{"compound": "Al diffusion along the coincidence interface of Cu(111) with two sheets of 2H-MoS2", "system": "matched at 19:12 surface cells, rotated by 6.6°, MoS2 strained by -0.2% and -0.2%", "method": "r2SCAN+rVV10", "remark": "the same calculation in r2SCAN missed its lab check; an idealized interface", "Em(Al_Cu–V_Cu) along [-101] [eV]": 1.28, "Em(Al_Cu–V_Cu) along [1-21] [eV]": 1.28}